Calculated properties

α-WC, substitutional In on the W site, 1 in every 18 substituted | vdW-DF-cx (remark: doubtful: it includes the strain energy of another functional's geometry) | ΔE_sub 5.79 eV
Zr4S7Se (P3m1), Ta substituting for Zr (site 2 of 4), 1 in 12 | LDA (remark: doubtful) | total magnetization of the cell 0.000 μB | maximum spin magnetic moment on a single atom 0.000 μB
WRuGe₂ (No. 225), (1 1 0) surface, slab thickness = 6.5 Å | HSEsol+SOC | density of electronic states g(E) within roughly 0.2 eV on either side of the Fermi level 0.598 states/eV per atom
Ba₃Hf₂VO₉ (No. 164), neutral Cu interstitial defect, calculated in a cell of 30 atoms | HSE06 (remark: doubtful) | density of electronic states g(E) within roughly 0.4 eV on either side of the Fermi level 0.002 states/eV per atom
Pt₂NiCuAl₆ (No. 156), neutral vacancy on the Al sublattice (next to 3 Cu and 3 Pt), calculated in a cell of 30 atoms | r2SCAN | mean radial shift ⟨Δr⟩ of the defect's first neighbours (negative if inward) -0.069 Å | displacement d_max of the most displaced host atom 0.071 Å
Mn2CoSi (I4/mmm), neutral Co vacancy, 32-atom cell | PBEsol (remark: doubtful) | density of electronic states g(E) within roughly 0.4 eV on either side of the Fermi level 0.675 states/eV per atom | spin polarisation near the Fermi level 72.97 % | total magnetization of the cell 21 μB | maximum spin magnetic moment on a single atom 2.668 μB
Pt₂AuTe₃ (No. 164), substitutional S on the Te site, 1 in every 18 substituted | HSE06 | density of electronic states g(E) within roughly 0.4 eV on either side of the Fermi level 0.284 states/eV per atom
CaFe2Si2 (I4/mmm), (101) surface, 7.2 Å film | HSE06 | work function Φ 4.41 eV
Ti₂NiAl₃ (No. 194), (101̄0) surface, slab thickness = 4.4 Å | PBEsol | theoretical band gap 0.00 eV
BiInO₃ (No. 161), (112̄0) surface, slab thickness = 8.8 Å | LDA | theoretical direct gap Eg,dir 2.444 eV
CoVO₄ (No. 12), (0 0 1) surface, slab thickness = 5.9 Å | r2SCAN | nearest-neighbor distance averaged over all atoms 1.763 Å | slab thickness between the outermost nuclei 4.635 Å | shortest interatomic distance 1.621 Å
Mg₇TiH₁₆ (No. 225), neutral Mg interstitial, 24-atom supercell, elemental reference states | HSE06 (remark: doubtful: it includes the strain energy of another functional's geometry) | energy of formation 3.38 eV
3C-GaP, substitutional W on the Ga site, 1 in every 16 substituted | r2SCAN | ΔE_sub 3.11 eV
orthorhombic BaPbO₃ | HSE06 | theoretical largest Eg near the Fermi energy 0.549 eV | theoretical energy separation between the highest filled and lowest empty states 0.549 eV
Pb₄SnSe₄Te (No. 166) | PBEsol (remark: without LO-TO splitting) | ω_max(Γ) 149 cm⁻¹
Te₂SeSO₈ (No. 8) | PBEsol | average electron effective mass 0.51 m0
TaW₂Mo₈ (No. 12) | PET-OMat-S (machine-learned potential) | cell volume per atom 16.0 A^3/atom
rocksalt TaC (No. 225) | optB86b-vdW | density of electronic states g(E) within roughly 0.4 eV on either side of the Fermi level 0.316 states/eV per atom
La4GeAsS2 (P2/m), neutral La vacancy (next to 1 As, 2 Ge and 3 S), 32-atom cell | HSE06 | density of electronic states g(E) within roughly 0.4 eV on either side of the Fermi level 0.230 states/eV per atom
Tl₂HgSiSe₄ (No. 121), (1 0 0) surface, slab thickness = 11.9 Å | WC | IP 5.37 eV
KP2BiSe6 (P21) | HSE06 | cell parameter a 7.031 Å | unit-cell parameter b 7.929 Å | c lattice constant 10.44 Å
Pb₆S₃Se₂Te (No. 164), neutral antisite Te on the Se sublattice, 36-atom supercell, elemental reference states | LDA | energy of formation 0.51 eV
ScIrAu2 (P4/mmm), La substituting for Sc, 1 in 8 | r2SCAN | cell parameter a 4.001 Å | c lattice constant 4.250 Å | average distance from the dopant site to its 12 nearest neighbors 2.979 Å | ΔV_atom/V_atom 2.451 %
MnCuGa (No. 189), (101̄0) surface, slab thickness = 8.1 Å | vdW-DF-cx | net magnetic moment μ 1.20 μB/atom